First-principles data

Crystal & Space group & System & Functional & Remark & Work function [eV] \\
\hline
Te$_{2}$Zr & P$\bar{3}$m1 & freestanding sheet, 2 layers & LDA & - & 5.1 \\
L11 NiCu & R-3m & (11-20) surface, 6.3 Å film & GGA-PBE & - & 4.5 \\
Ge$_{2}$HfSi$_{2}$Ti & F222 & (110) facet, 6.5 Å film & GGA-PBEsol & - & 4.6 \\
IIn$_{2}$Sb & - & $\mathrm{Se_{I}}$ defect in a sheet, 25% Se & PBE+rVV10L & doubtful & 4.7 \\